ZrAl [P4/mmm, No. 123], +1.6% uniaxial strain along [001] by DFT (LDA) → density of states within about 0.2 eV of the Fermi energy 0.755 states/eV per atom, average band velocity magnitude at EF 4.950 10⁵ m/s, total energy per atom referenced to zero strain 1.602 meV per atom, tension-positive uniaxial stress 1.653 GPa
ScInN₂ [P3m1, No. 156] by DFT-PBE → static relative permittivity 13.4
KBiO₂ [R-3m, No. 166], at 15 GPa by PET-MAD-S 1.6 (machine-learned potential) → frequency of the lowest Γ-point optical mode (negative values denote imaginary frequencies) 80.27 cm-1
YScInN₃ [P3m1, No. 156] by PW91 (remark: doubtful) → directionally averaged hole effective mass (harmonic mean) 0.431 m_0